{"compound": "Si", "system": "sulfur substitutional next to the hydrogen interstitial (S_Si–H_i), +1 charge state, C_3v configuration", "method": "RPBE at r2SCAN's lattice", "length of the H–Si bond at the defect center in a supercell of 64 lattice sites with single-k-point sampling [angstrom]": 1.539, "average distance between the defect S and its 3 neighbouring Si atoms in a supercell of 64 lattice sites sampled at a single k-point [angstrom]": 2.336}